Task: estimate the ωB97X-D3(BJ) result for the product complex of the gas-phase protolysis MoH3Cl2 + H2 → MoH4Cl + HCl (doublet).
Answer: Mo-Cl distance (bond that the reaction breaks) 2.64 Å, Mo-Cl Mayer bond order (bond that the reaction breaks) 0.38, H-H distance (bond that the reaction breaks) 2.45 Å, H-H Mayer bond order (bond that the reaction breaks) 0.00, Mo-H distance (bond that the reaction forms) 1.68 Å and Mo-H Mayer bond order (bond that the reaction forms) 0.97

Q: What does HSE06 ΔSCF give for an O atom (bonded to 2 Si at 1.72 to 1.77 Å and 1 Hf at 2.49 Å; 2.3 Å from the defect's centre; 0.6 Å into the amorphous HfO2 from the interface) at an O vacancy (charge 0; 1.0 Å into the amorphous HfO2 from the interface) in a stack of HfO2 on (001)-oriented Si (remark: atoms' shifts narrowly missed their lab check; one small model of the interface)?
A: The core-level O 1s binding-energy shift (relative to the mean line inside the amorphous HfO2 without the defect) is 1.25 eV.

Task: estimate the PBE0-D3(BJ)//ωB97X-D3(BJ) result for the gas-phase dissociative ionization e⁻ + CrCpF → CrCp⁺ + F + 2 e⁻ (remark: not checked against measurements).
Answer: thermochemical threshold energy at 0 K 11.82 eV

Task: estimate the r2SCAN on HSE06 geometries result for Lu_Hf–Ti_Hf in m-HfO2 (charge +2, spin 3/2, about C1 symmetry, nucleus: O with 1 Ti at 2.12 Å and 2 Hf at 2.24 to 2.29 Å, with the most spin) (remark: in a test radical the isotropic part was over 25% off the all-electron value).
Answer: isotropic ¹⁷O hyperfine coupling a -30.5 MHz and axial ¹⁷O hyperfine coupling b (A∥ = a + 2b) -37.8 MHz

Q: What does DD-r2SCAN give for a Mg_Ge center in α-quartz GeO2 (global-minimum configuration found for each charge state) (remark: not checked against measurements)?
A: The relaxation volume (charge -2, Fermi level at the valence band top) is 5.3 Å³, the relaxation volume (charge -2, Fermi level at the conduction band bottom) is -9.9 Å³, the slope of the formation energy with tensile biaxial strain in the (001) plane (charge -2, Fermi level at the valence band top) is -23 meV/%, the slope of the formation energy with tensile strain under uniaxial stress along [100] (charge -2, Fermi level at the valence band top, minimum over orientations) is -17 meV/% and the slope of the formation energy with tensile strain under uniaxial stress along [100] (charge -2, Fermi level at the valence band top, maximum over orientations) is 8 meV/%.

Q: What does HSE06 ΔSCF on r2SCAN+rVV10 geometries give for an F atom (in C5HF6O2; bonded to C; one of 6 alike) of reacted hexafluoroacetylacetone (enol) (split into C5HF6O2 (on Y) and H (on O)) on hydroxylated bixbyite Y2O3(111), with 3.1 bridging OH per nm² (coverage 0.52 per nm²) (remark: not checked against measurements; other products may be lower)?
A: The core-level F 1s binding-energy shift (relative to F bonded to C in gaseous Hhfac, a mean over 6 such atoms) is -1.53 eV.

Task: estimate the rev-vdW-DF2 result for the elementary step H2O* → OH* + H* on Cl-covered Ir(111) with 7.8 preadsorbed Cl atoms per nm² (in-plane cell area 1.03 nm²) (remark: not checked against measurements; the layer rearranges into a higher form than its reference, and a lower one may exist; the search may have missed a lower arrangement of the layer).
Answer: reaction energy (each species adsorbed separately) 1.16 eV

Task: estimate the r2SCAN meta-GGA result for an excess oxygen atom in a-W50Si20N30 (strongest binding site in one cell, W neighbor distances 1.94/1.96/2.01 Å) (remark: a learned potential made the glass).
Answer: vibrational frequency of O in the fixed host (lowest of three modes) 377 cm⁻¹, vibrational frequency of O in the fixed host (middle of three modes) 557 cm⁻¹ and vibrational frequency of O in the fixed host (highest of three modes) 737 cm⁻¹

Q: What does ωB97M-V/SMD//B3LYP-D4 give for the aqueous cleavage of the Al-N bond of Al(NH2)2(NH3)-NHAl(NH2)2(NH3) (a cluster model of AlN) by HF (3 further explicit waters, etchant at 1 mol/L, a path on which the metal first binds the new group) (remark: this method missed its lab check; the change with temperature is unreliable; the metal has fewer neighbors than in many solids, so may react far more easily than its film; the metal may hold too few waters; ωB97M-V's barriers on metals are below measured ones; forms with a further bridge, which can be much lower, were left out)?
A: The Gibbs energy barrier at 80 °C (largest rise from the reactants or any minimum reached first) is 46.4 kJ/mol and the log10 of the Eyring rate per bond in s⁻¹ (80 °C, 1 mol/L of etchant) is 6.0.

Q: What does LAK on r2SCAN geometries give for an O atom (bonded to 1 In, 1 Ga and 2 Zn at 1.87 to 2.19 Å) in amorphous In-Ga-Zn oxide (In:Ga:Zn = 2:3:1) (defect-free, quenched sample 3) (remark: such values missed their lab check; a learned potential made the glass)?
A: The quadrupole coupling C_Q of ¹⁷O is 2.23 MHz.

Task: estimate the r2SCAN+rVV10 result for the ligand transfer F* + BCl3 → Cl* + BFCl2, which hands Cl to a top Ga atom (originally bonded to 5 F; already with 1 Cl in place of as many F) on GaF3(01-12) at its fivefold site (surface area of 2.01 nm² per cell) (remark: not checked against measurements; other bonds change too; the ligand ends on another atom).
Answer: reaction energy (from the separated reactants to the separated products) -0.98 eV and desorption energy of the gaseous product 0.20 eV

Q: What does r2SCAN+rVV10//rev-vdW-DF2 give for AlCl3 adsorbed on Al-terminated θ-CuAl2(001) precovered with 3.8 (Cp) per nm² (in-plane cell area 1.83 nm²) (remark: the same calculation in rev-vdW-DF2 missed its lab check on clean surfaces; the surface itself rearranges; the search may have missed a lower arrangement of the layer)?
A: The adsorption energy (negative if bound) is -1.41 eV.

Q: What does r2SCAN on r2SCAN+rVV10 geometries give for the adsorbed product of the step O-Mn(EtCp)* + H2O → O-Mn(OH)* + EtCpH (earlier: Mn(EtCp)2 binds at O-H and loses EtCp as EtCpH) on α-cristobalite SiO2(101) with 4.9 single silanols per nm² (coverage 0.61 per nm²) (remark: the product may have lower forms)?
A: The shift of the vacuum level by the adsorbate (relative to the adsorbate-free surface) is -0.35 eV.

Q: What does optB88-vdW//rev-vdW-DF2 give for the reaction Rh(CH2CHCH2)(CO)2(g) + 17/6 O3(g) → Rh(s) + 3 CO2(g) + 2 CO(g) + 5/2 H2O(g) (remark: this method missed its lab check, putting depositions too far uphill)?
A: The electronic reaction energy is -20.70 eV, the reaction free energy with each gas at 1 bar (200 °C) is -22.95 eV, the reaction free energy with each gas at 1 bar (300 °C) is -23.43 eV and the reaction free energy with each gas at 1 bar (400 °C) is -23.90 eV.

Task: estimate the DD-PBE0 on HSE06 geometries result for Cl_O–Y_Al in alpha-Al2O3 (R-3c, #167) (charge 0, spin 1/2, about C1 symmetry, nucleus: Y with 8 O at 2.09 to 3.07 Å and 1 Cl at 2.44 Å, part of the defect and with the most spin) (remark: this charge is never the stable one).
Answer: net spin on the atom (in its Voronoi cell) 0.513 electrons

Task: estimate the r2SCAN+rVV10 result for a shorted ferroelectric capacitor with P4mm PbZr0.5Ti0.5O3(001) meeting the terminal Ni plane of NiAl(001) at both interfaces (16 cation planes thick, ending in (Zr,Ti)O2 below and PbO above, ordered alloy, CsCl-type NiAl strained to fit the film, abrupt single-domain model, polarized toward the top interface) (remark: not checked against measurements).
Answer: out-of-plane zero-field polarization of the structure in the film's middle 80.2 μC/cm², electric displacement field in the film's middle 79.0 μC/cm², out-of-plane strain in the film's middle (relative to the bulk at the same in-plane lattice) -0.3 % and mean out-of-plane polar cation-anion offset in the bulk 0.42 Å

Q: What does r2SCAN on HSE06 geometries give for C_N–Zr_Al in w-AlN (charge +1, spin 1/2, about C3v symmetry, nucleus: N with 4 Al at 1.89 to 1.90 Å, 2.94 Å from the atom with the most spin, mean of 3 alike) (remark: in a test radical the isotropic part was over 25% off the all-electron value)?
A: The isotropic ¹⁴N hyperfine coupling a is 6.32 MHz and the axial ¹⁴N hyperfine coupling b (A∥ = a + 2b) is 3.08 MHz.

Q: What does r2SCAN meta-GGA give for F_O–V_Be in wurtzite BeO (net charge -1 e) (remark: such values missed their lab check, which had only other elements; functionals differ on Be's initial-state shifts)?
A: The initial-state Be 1s binding-energy shift from the perfect crystal (mean over 3 atoms 2.1 Å from the defect's centre) is 0.10 eV, the initial-state Be 1s binding-energy shift from the perfect crystal (mean over 3 atoms 2.8 Å from the defect's centre) is -1.04 eV, the initial-state Be 1s binding-energy shift from the perfect crystal (mean over 2 atoms 3.2 Å from the defect's centre) is -1.07 eV and the initial-state Be 1s binding-energy shift from the perfect crystal (mean over 2 atoms 3.4 Å from the defect's centre) is -1.11 eV.

Q: What does LAK on r2SCAN geometries give for an O atom (bonded to 3 In and 1 Zn; 3.94 Å from the defect) at an O vacancy holding two H (charge 0; as two H on metals; the missing O was bonded to 2 In, 1 Ga and 1 Zn; nearest metals In at 2.0 Å, In at 2.2 Å, Ga at 2.3 Å, Zn at 2.8 Å and Ga at 3.3 Å) in amorphous In-Ga-Zn-O (In:Ga:Zn = 3:1:2) (remark: such values missed their lab check; a learned potential made the glass; includes a lasting rearrangement of the glass)?
A: The quadrupole coupling C_Q of ¹⁷O is 1.42 MHz.

Q: What does PBEsol ΔSCF on r2SCAN+rVV10 geometries give for a C atom (bonded to 2 O and C, and to Si of the surface) of intact adsorbed acetic acid on bare 2×2 adatom–rest-atom reconstructed (111) face of Si (surface coverage 0.65 nm⁻²) (remark: not checked against measurements; the real surface's full reconstruction is left out; at best metastable, as a reacted form is lower; a bond of the surface opens)?
A: The core-level C 1s binding-energy shift (relative to C bonded to 2 O and C in gaseous AcOH) is -3.20 eV.

Q: What does HSE06 hybrid DFT give for a near-interface Si vacancy at SiO2 on Si(001) (model 3) (4.9 Å into the Si from interface 1, Si coordination 4) (remark: one site in one model; shallow levels aren't counted; a nearby site is lower; a lower state of another sort isn't counted; a broken-symmetry spin state)?
A: The stable charge with the Fermi level at the VBM of Si is 1 e and the stable charge with the Fermi level at the CBM of Si is -2 e.

Task: estimate the r2SCAN molecular dynamics result for one impact of a neutral 50 eV Ar atom on Cl/Si0.5Ge0.5(100)-(2×1) at a coverage of 1 Cl per dimer atom (incidence angle 75° to the normal, impact parameters 1.96 Å (Cl, 2.0 Å above the top) and 1.78 Å (Cl, 1.9 Å above the top), 0 K, depth zero at the highest host atom, positive inward, negative outward) (remark: one trajectory, not a mean).
Answer: kinetic energy of the slab (at 137.9 fs) 1.71 eV, kinetic energy of the slab (at 178.7 fs) 1.45 eV and kinetic energy of the slab (at 514.7 fs) 1.29 eV

Task: estimate the r2SCAN meta-GGA result for an In atom (with a share of the trapped electrons; neighbours O at 2.21, 2.25, 2.30, 2.31 and 2.32 Å; nearest metal Ga at 2.75 Å; 1.69 Å from the defect) at an O vacancy with one H 2.3 Å away (charge -1; as H on metal; the missing O was bonded to 1 In, 2 Ga and 1 Zn; the metals nearest to the vacant site are Ga at 1.6 Å, In at 1.7 Å, Ga at 2.5 Å, Zn at 2.6 Å and In at 3.7 Å) in amorphous In-Ga-Zn oxide (In:Ga:Zn = 1:2:1) (remark: a learned potential made the glass; metals trap two of the electrons, and in HSE06 such forms are almost never as stable as charge +1).
Answer: gain of s electrons in the atom's sphere (relative to the same atom without the defect) 0.08

Task: estimate the r2SCAN+rVV10 result for the reaction Si-Si + HCl → Si-Cl + H-Si of one molecule with one Si-Si bond in a-SiO_x with x = 1.5 (simulation cell: Si44O66) (scission of a representative 2.33 Å Si–Si bond, attacked end attached to 3 O and 1 Si, leaving end to 1 O and 3 Si at 104°, 108° and 114° relative to the scissile bond) (remark: this method missed its lab check on reaction energies; the glass is a bond-switching model).
Answer: free energy of reaction (each gas at 1 bar, 25 °C) 0.63 eV, free energy of reaction (each gas at 1 bar, 400 °C) 1.23 eV and free energy of reaction (each gas at 1 bar, 900 °C) 2.00 eV